DFT results

At the DFT (r2SCAN) level, Sn4InNb6Hf4C8 (P2/m) shows a ΔEf of -0.64 eV atom⁻¹.

At the r2SCAN+rVV10 level, ZnBaAsF (P4/nmm) shows a density of 5.85 g/cm^3, a ΔE vs. competing phases of -29 meV per atom and an E_coh per atom of 4.09 eV atom⁻¹.

According to DFT (r2SCAN), Hf12RbB27 (P6/mmm) has an atomic volume of 10.6 A^3/atom.

According to DFT (r2SCAN), Sc5PaC5 (Cm) has an atomic volume of 15.1 A^3/atom.